Calculated properties

Crystal  Space group  Case  Method  Remark  E_f [eV]
GaAlNAs  R3m  neutral missing Al atom, 28-atom supercell, elemental reference states  LDA  doubtful: it includes the strain energy of another functional's geometry  0.99
CuPt-ordered Ga2PAs  -  neutral As antisite on the Ga site (next to 3 As and 1 P), 28-atom supercell, elemental reference states  PBE  doubtful  2.18
CoNi3Si8  Pm-3m  neutral missing Si atom, 24-atom supercell, elemental reference states  PBEsol  -  1.75
W2Mo2SeTe7  Pm  neutral Te antisite on the W site (next to 2 Mo and 6 Te), 24-atom supercell, elemental reference states  PET-OMat-S (machine-learned potential)  doubtful: it includes the strain energy of another functional's geometry  2.45
Li2MgAg4Zn  R-3m  neutral Li-on-Mg antisite, 32-atom cell, from the pure elements  r2SCAN  doubtful: it includes the strain energy of another functional's geometry  0.16
Ti5Nb  P6/mmm  neutral Nb antisite on the Ti site (11-fold site), in the titanium-rich limit, using a cell of 36 atoms  PET-MAD-S 1.6 (machine-learned potential)  -  0.15
Hf3Si3P8  C2  neutral P antisite on the Si site (4-fold site), 28-atom supercell, elemental reference states  PBE  doubtful: it includes the strain energy of another functional's geometry  0.42
MgAl2S2Se2  I41md  neutral missing Al atom, 28-atom supercell, elemental reference states  revPBE  doubtful: it includes the strain energy of another functional's geometry  5.03
La3Al3N2O6  Cm  neutral missing Al atom (4-fold site), 28-atom supercell, elemental reference states  PBE+D3  doubtful: it includes the strain energy of another functional's geometry  8.21
LaY2LuO6  P3m1  neutral La antisite on the Y site (4-fold site), 30-atom supercell, elemental reference states  r2SCAN  -  0.60
HfZrN2  P-6m2  neutral interstitial H atom, 36-atom supercell, elemental reference states  PBE  doubtful: it includes the strain energy of another functional's geometry  0.73
RhCu3Al8  C2  neutral missing Al atom (site 4 of 4), 36-atom supercell, elemental reference states  PBE  -  1.70
Yb  Fm-3m  neutral Yb self-interstitial, 27-atom supercell, elemental reference states  PBEsol  -  2.84
Pt3S2Se4  C2/m  neutral missing Pt atom (next to 4 S and 2 Se), 27-atom supercell, elemental reference states  LDA  doubtful: it includes the strain energy of another functional's geometry  3.07
LiSbBr4  R-3m  neutral Sb antisite on the Li site, 24-atom supercell, elemental reference states  PBE+D3(BJ)  -  0.82
Ge3Si3N8  Imm2  neutral missing N atom (site 3 of 4), 28-atom supercell, elemental reference states  PBE  -  2.81
Mg2ZnO3  P21/m  neutral missing O atom (next to 5 Mg and 1 Zn), 24-atom supercell, elemental reference states  r2SCAN  -  6.58
SiC  P63/mmc  neutral missing Si atom, in the silicon-rich limit, using a cell of 48 atoms  optB88-vdW  doubtful: it includes the strain energy of another functional's geometry  1.00
Ti9WGe6  Amm2  neutral missing Ge atom (site 4 of 4), 32-atom supercell, elemental reference states  r2SCAN  doubtful: it includes the strain energy of another functional's geometry  3.79
Al4PSbAs2  I-4  neutral Sb antisite on the P site, 32-atom supercell, elemental reference states  MS2  doubtful: it includes the strain energy of another functional's geometry  1.22
CuPt-ordered Ga2AsSb  -  neutral Sb antisite on the Ga site (next to 3 As and 1 Sb), 28-atom supercell, elemental reference states  PBE  -  1.56
HfZrC2  R-3m  neutral missing Hf atom, +1% biaxial strain in the (0001) plane (cubic {111}), 32-atom supercell, referenced to the pure elements  PBEsol  doubtful: it includes the strain energy of another functional's geometry  9.97
Sc2GaAlN4  R3m  neutral Sc-on-Ga antisite, 32-atom cell, from the pure elements  r2SCAN+rVV10  doubtful: it includes the strain energy of another functional's geometry  -3.91
Ge2STe  Cm  neutral missing Ge atom (site 1 of 2), 36-atom supercell, elemental reference states  vdW-DF-cx  doubtful: it includes the strain energy of another functional's geometry  0.79
schiavinatoite (BNbO4)  -  neutral missing B atom, 36-atom supercell, elemental reference states  PBE  doubtful: it includes the strain energy of another functional's geometry  10.70
HfTa4C5  Immm  neutral missing Ta atom (site 2 of 2), 30-atom supercell, elemental reference states  PET-OMat-S (machine-learned potential)  -  4.35
Ge3C  P3m1  neutral Ge antisite on the C site (site 1 of 2), in the germanium-rich limit, using a cell of 32 atoms  LDA  doubtful: it includes the strain energy of another functional's geometry  0.35
MoSSe  P-6m2  neutral missing Se atom, 24-atom supercell, elemental reference states  PET-MAD-S 1.6+D3(BJ) (machine-learned potential)  -  2.80
Cu2SnBi  P-6m2  neutral Bi-on-Sn antisite, 32-atom cell, from the pure elements  PBEsol  -  0.18
Na2LiRh3O6  C2/m  neutral missing Na atom, 36-atom supercell, elemental reference states  r2SCAN  -  2.61
In3PAs2  Imm2  neutral missing In atom (next to 3 As and 1 P), 30-atom supercell, elemental reference states  MACE-MPA-0 (machine-learned potential)  -  2.26
Ta3NbN4O4  Cm  neutral N vacancy (next to 2 Ta), 36-atom cell, from the pure elements  MACE-MPA-0 (machine-learned potential)  -  2.41